Calculated properties

- ZrIr2Co (space group P4/mmm): PET-OMat-S (machine-learned potential) (remark: without LO-TO splitting) highest phonon wavenumber at q = 0 (without LO–TO splitting) 223 cm⁻¹
- Ba2N6BrF (space group Pm, monoclinic): HSE06 volume per atom 19.7 Å³/atom
- tetragonal scheelite lutetium niobate: PET-OMat-S (machine-learned potential) (remark: without LO-TO splitting) highest phonon wavenumber at q = 0 (without LO–TO splitting) 768 cm⁻¹
- CaYLi2Pb2 (space group P-3m1): PET-OMat-S (machine-learned potential) min. optical phonon freq. at Γ (imag. as negative) 65.76 cm⁻¹
- HfPt2Al (space group Fm-3m, cubic): PET-OMAD-S (machine-learned potential) (remark: doubtful: the cell is unstable against strain in DFT) second-order elastic constant C11 196.8 GPa, second-order elastic constant C12 178.4 GPa, second-order elastic constant C44 -291.3 GPa
- Ge6S3Se2Te (space group Cm, monoclinic), ε_biax = -2.4% in the (001) plane: PET-OMAD-S (machine-learned potential) volume per atom 21.4 Å³/atom
- HfZrSeO5 (space group Pm, monoclinic), -1.5% [010] uniaxial strain: MVS (remark: doubtful: the differences between the cells may be largely numerical noise or rounding) electron band mass 0.58 m0
- Cu2Al9 (space group P21/c): SevenNet-0 (machine-learned potential) (remark: without LO-TO splitting) highest phonon wavenumber at q = 0 (without LO–TO splitting) 327 cm⁻¹
- CoNiCu6 (space group P4/mmm, tetragonal), lattice parameters set to NiPtCu6 values: r2SCAN N(E) within ~0.2 eV of E_F 0.430 states/eV per atom, spin polarisation of the electronic states near the Fermi level -21.07 %, highest spin moment of any atom 1.894 Bohr magnetons
- Hf4FeZn3 (space group P4/mmm, tetragonal), magnetic ordering: ferromagnetic: PBEsol K_0 135 GPa
- Pd3Cu7 (space group C2/m, monoclinic): HISS N(E) within ~0.2 eV of E_F 0.184 states/eV per atom
- Cr4MgGa (space group P4/nmm, tetragonal): PET-OMat-S (machine-learned potential) (remark: not the ground state; without LO-TO splitting) highest phonon wavenumber at q = 0 (without LO–TO splitting) 321 cm⁻¹
- CaCo2Sn2 (space group I4/mmm, tetragonal): PBEsol min. optical phonon freq. at Γ (imag. as negative) 82.54 cm⁻¹
- Mo2Ag3Co3 (space group Amm2, orthorhombic), -1.5% [010] uniaxial strain: PBEsol+DMFT largest paramagnetic-state d-shell local moment at long times 0.352 Bohr magnetons, maximum instantaneous local moment of a d shell 1.874 Bohr magnetons, quasiparticle mass enhancement factor m*/m_b 1.432
- LuScO3 (space group R3m): r2SCAN volume per atom 13.2 Å³/atom
- Hf3Ga2 (space group P4/mbm, tetragonal), ε_biax = +3% in the (001) plane: HISS N(E) within ~0.2 eV of E_F 0.637 states/eV per atom, half-trace of the in-plane stress tensor (compression negative) 2.061 GPa
- In2ZrBr2I4 (space group C2/m, monoclinic): HSE06 ΔE_f -1.04 eV per atom
- AuPd4 (space group R-3m, rhombohedral): PET-OMat-S (machine-learned potential) min. optical phonon freq. at Γ (imag. as negative) 43.86 cm⁻¹
- β-tellurium trioxide, -1.6% [0001] uniaxial strain: SG4 direction-averaged hole mass m_h (harmonic mean) 2.557 m0, strain energy 1.755 meV atom⁻¹, uniaxial stress (+ tensile, − compressive) -2.927 GPa
- B1 zinc oxide, -0.75% [001] uniaxial strain: PBEsol theoretical minimum direct band gap 2.320 eV [lab value: unstrained ZnO (adamantine, P63mc): band gap 3.3 eV (300 K)]
- ditantalum boride (space group I4/mcm, tetragonal), +3% [100] uniaxial strain: r2SCAN unit-cell edge length c 4.828 Å, D_calc 14.89 g/cm³, average distance from each atom to its closest neighbor 2.460 Å, shortest Ta nearest-neighbour distance 2.483 Å, longest Ta bond length in the first coordination shell 3.135 Å, mean lateral strain ε_lat -0.593 % [lab value: unstrained Ta2B (CuAl2 type, I4/mcm): a = 5.778, c = 4.864 Å (X-ray diffraction); unstrained Ta2B (I4/mcm): density 15.16 g/cm³ (X-ray)]
- CdMgSTe (space group I-4m2): MS2 (remark: doubtful: the average over energy may be far from the value at the Fermi level itself, and can even change the other way) N(E) within ~0.2 eV of E_F 0.074 states/eV per atom
- Hg2PbTe3 (space group Cmc21, orthorhombic): r2SCAN electron band mass 0.50 m0
- Al4B3As7 (space group Imm2, orthorhombic): PBEsol polycrystalline longitudinal elastic wave velocity v_l 6.297 km s⁻¹, polycrystalline transverse sound velocity 3.684 km s⁻¹, Debye temperature from elastic wave velocities 459.1 K
- NiCu2Al4 (space group Cmmm, orthorhombic): LDA theoretical E_gap 0.00 eV
- Ta2NbN3 (space group P-6, hexagonal), ε_biax = -1.5% in the (0001) plane: PBEsol N(E) within ~0.2 eV of E_F 0.106 states/eV per atom, strain energy 10.84 meV atom⁻¹, half-trace of the in-plane stress tensor (compression negative) -10.41 GPa
- HfSi5N8 (space group I-4, tetragonal), ε_biax = +3% in the (001) plane: GW (G₀W₀@HSE06) theoretical E_gap 5.00 eV
- LiTlTiF6 (space group P312, trigonal), ε_biax = -1.5% in the (0001) plane: HSE06 lattice strain perpendicular to the (0001) planes 1.461 %
- ordered CsMg0.5Zn0.5P (space group P-4m2, tetragonal): r2SCAN D_calc 4.119 g/cm³, average distance from each atom to its closest neighbor 2.888 Å, unit-cell edge length a 4.361 Å, unit-cell edge length c 8.849 Å, ⟨d_NN⟩ (Zn site, 4-fold coordination) 2.577 Å
- NbSi6C3Ge4 (space group R3m, rhombohedral): PET-MAD-S 1.6 (machine-learned potential) volume per atom 16.7 Å³/atom
- α-quartz SiO2 (space group P3221): HSE06+BSE binding energy E_b of the lowest-energy direct exciton 1.240 eV, reflectivity R(λ = 589 nm) 5.267 %, index of refraction n for 589 nm light 1.596 [lab value: exciton binding energy 0.6 eV (α-quartz, single crystal, approximate, absorption edge minus first exciton peak), refractive index 1.544 (quartz, at 589 nm, birefringent)]
- LuBiO4 (space group I41/a, tetragonal): HSE06 electron band mass 0.33 m0